Q: What does r²SCAN give for Al1 Cr1 Ir1 V1 (No. 216)?
A: The intraband plasma frequency is 3.76 eV, the rms Fermi velocity ⟨v_F²⟩^(1/2) is 3.76 ×10⁵ m/s, the product of resistivity and mean free path is 14.0 ×10⁻¹⁶ Ω m² and the spin polarization of the current is -100 %.

Q: What does r²SCAN give for Ga1 Hf5 (No. 65)?
A: The intraband plasma frequency is 3.24 eV, the rms Fermi velocity ⟨v_F²⟩^(1/2) is 2.90 ×10⁵ m/s, the product of resistivity and mean free path is 14.5 ×10⁻¹⁶ Ω m², the ħω_p,min is 3.10 eV, the max. plasma freq. is 3.40 eV and the ρλ product along the best axis is 12.4 ×10⁻¹⁶ Ω m².

Q: What does r²SCAN give for Ge3 Ni4 Si1 Y2 (No. 115)?
A: The intraband plasma frequency is 4.76 eV, the rms Fermi velocity ⟨v_F²⟩^(1/2) is 5.07 ×10⁵ m/s, the product of resistivity and mean free path is 11.5 ×10⁻¹⁶ Ω m², the ħω_p,min is 3.83 eV, the max. plasma freq. is 5.16 eV and the ρλ product along the best axis is 9.69 ×10⁻¹⁶ Ω m².

Task: estimate the r²SCAN result for Al2 Ba3 Ga4 (No. 12).
Answer: intraband plasma frequency 2.70 eV, rms Fermi velocity ⟨v_F²⟩^(1/2) 4.10 ×10⁵ m/s, product of resistivity and mean free path 30.4 ×10⁻¹⁶ Ω m², ħω_p,min 1.64 eV, max. plasma freq. 3.57 eV and ρλ product along the best axis 17.7 ×10⁻¹⁶ Ω m²

Task: estimate the r2SCAN+rVV10 result for Na3 Se6 Ta1 Tl2 (No. 12).
Answer: intraband plasma frequency 1.97 eV, rms Fermi velocity ⟨v_F²⟩^(1/2) 5.14 ×10⁵ m/s, product of resistivity and mean free path 68.5 ×10⁻¹⁶ Ω m², ħω_p,min 0.30 eV, max. plasma freq. 2.48 eV and ρλ product along the best axis 43.5 ×10⁻¹⁶ Ω m²

Task: estimate the r²SCAN result for Ga2 Ni1 Rh4 Zn1 (No. 123).
Answer: intraband plasma frequency 4.35 eV, rms Fermi velocity ⟨v_F²⟩^(1/2) 5.23 ×10⁵ m/s, product of resistivity and mean free path 18.3 ×10⁻¹⁶ Ω m², ħω_p,min 4.20 eV, max. plasma freq. 4.41 eV and ρλ product along the best axis 17.5 ×10⁻¹⁶ Ω m²

Task: estimate the r²SCAN result for Ga6 Mg5 Zn1 (No. 71).
Answer: intraband plasma frequency 8.81 eV, rms Fermi velocity ⟨v_F²⟩^(1/2) 13.0 ×10⁵ m/s, product of resistivity and mean free path 8.61 ×10⁻¹⁶ Ω m², ħω_p,min 7.99 eV, max. plasma freq. 9.25 eV and ρλ product along the best axis 7.84 ×10⁻¹⁶ Ω m²

Task: estimate the r²SCAN result for ThB12 (Fm-3m).
Answer: intraband plasma frequency 5.89 eV, rms Fermi velocity ⟨v_F²⟩^(1/2) 9.80 ×10⁵ m/s and product of resistivity and mean free path 13.9 ×10⁻¹⁶ Ω m²

Task: estimate the r²SCAN result for Ag2 Ge4 Pd2 Sr3 (No. 71).
Answer: intraband plasma frequency 3.81 eV, rms Fermi velocity ⟨v_F²⟩^(1/2) 5.09 ×10⁵ m/s, product of resistivity and mean free path 18.4 ×10⁻¹⁶ Ω m², ħω_p,min 2.03 eV, max. plasma freq. 4.47 eV and ρλ product along the best axis 13.6 ×10⁻¹⁶ Ω m²

Task: estimate the r²SCAN result for Cu2 Ir1 Zn6 (No. 164).
Answer: intraband plasma frequency 6.63 eV, rms Fermi velocity ⟨v_F²⟩^(1/2) 8.64 ×10⁵ m/s, product of resistivity and mean free path 10.4 ×10⁻¹⁶ Ω m², ħω_p,min 5.97 eV, max. plasma freq. 6.93 eV and ρλ product along the best axis 9.70 ×10⁻¹⁶ Ω m²

Task: estimate the r²SCAN result for C2 Nb4 P1 S1 (No. 187).
Answer: intraband plasma frequency 4.78 eV, rms Fermi velocity ⟨v_F²⟩^(1/2) 5.72 ×10⁵ m/s, product of resistivity and mean free path 13.3 ×10⁻¹⁶ Ω m², ħω_p,min 3.69 eV, max. plasma freq. 5.23 eV and ρλ product along the best axis 11.3 ×10⁻¹⁶ Ω m²

Task: estimate the r²SCAN result for Cu1 Pt1 S2 (No. 53).
Answer: intraband plasma frequency 2.79 eV, rms Fermi velocity ⟨v_F²⟩^(1/2) 4.28 ×10⁵ m/s, product of resistivity and mean free path 28.2 ×10⁻¹⁶ Ω m², ħω_p,min 2.42 eV, max. plasma freq. 3.15 eV and ρλ product along the best axis 22.9 ×10⁻¹⁶ Ω m²